- gaseous NbI5: ωB97X-D3(BJ) dipole moment 0.14 D
- diamond-cubic Ge in Fd-3m, interstitial H, net spin 1 μB at charge 0 and 0 μB at charge -1, in a metastable form at charge 0: HISS (remark: one charge is never the lowest (negative U); this method missed its lab check) transition level above valence band (0/-1) 0.23 eV, transition level below conduction band (0/-1) 0.83 eV